DFT results

DFT-LDA gives KYHfTiO6 (F-43m) an electron effective mass m* of 0.49 m_e.

hybrid DFT (HSE06) gives CoPSe (P21/c) (+1.2% biaxial strain in the (100) plane) a mean atomic volume of 15 A^3/atom.

DFT (PBEsol) predicts that SrCaPb2S4 (Imma) has a mean atomic volume of 25 A^3/atom.

r2SCAN+D3(BJ) gives monoclinic ordered AlI0.5Br0.5 (C2/m) an electron effective mass m* of 0.56 m_e.

HSE06+D3 predicts that C4H12Br4FeP (F-43m) (-1% biaxial strain in the (001) plane) has a maximum site-projected spin moment of 3.948 μ_B, a strain-induced change in total energy of 0.315 meV/atom and an average of the two in-plane principal stresses (tension taken as positive) of -0.154 GPa.

SCAN gives tetragonal Zn2Ni4RhCoC2 (I4/mmm) a D(E) averaged from about 0.2 eV below to about 0.2 eV above E_F of 0.664 states/eV per atom.

DFT (PBEsol) predicts that D023 InPd3 (uniaxially strained by +1.5% along [001], zero transverse strain) has a strain-induced change in total energy of 1.897 meV/atom and a uniaxial stress (tension positive) of 2.999 GPa.

rev-vdW-DF2 predicts that monoclinic MoWSSe3 (C2/m) has a mean atomic volume of 20 A^3/atom.

DFT (r2SCAN) gives Ru2NiSn3 (Cmmm) a D(E) averaged from about 0.2 eV below to about 0.2 eV above E_F of 0.536 states/eV per atom, a polycrystalline shear modulus in the Voigt-Reuss-Hill approximation of 74.44 GPa, a Hill Young's modulus E_H of 191.3 GPa, a Poisson's ratio (Voigt–Reuss–Hill average) of 0.285, a polycrystalline longitudinal elastic wave velocity v_l of 5.207 km s⁻¹ and a v_t (polycrystal) of 2.856 km s⁻¹.

DFT (r2SCAN) predicts that orthorhombic BiNa2K (Pmmn) has a formation enthalpy of -0.5 eV/atom.

HSE06+D3 gives Ga4TeSe3 (Cm) a relative energy vs. Pm ordering of -3.303 meV/atom.

HSEsol gives tetragonal lithium aluminum selenide (I-42d) an electron effective mass m* of 0.39 m_e.

SevenNet-l3i5 (machine-learned potential) predicts that rhombohedral AlScY2O6 (R-3) (under uniaxial strain of -0.8% in the [0001] direction) (remark: without LO-TO splitting) has a highest Γ-point phonon frequency of 692 cm-1.

DFT (r2SCAN) gives tetragonal InAuZr (P-42m) a ρ_calc of 9.572 g cm⁻³, an average nearest-neighbour interatomic distance of 2.819 Å, a unit cell dimension a of 6.585 Å and a cell length c of 6.450 Å.

TASK gives monoclinic fluorine (P2_1/c) a computed minimum direct band gap of 3.992 eV.

TM gives Hf5Mo4 (P-3m1) a D(E) averaged from about 0.2 eV below to about 0.2 eV above E_F of 1.162 states/eV per atom.